Mg2Ga5Al (space group No. 55); r2SCAN; nearest-neighbour bond length d(Ga–Al) 2.84 angstrom; nearest-neighbour bond length d(Mg–Ga) 2.89 angstrom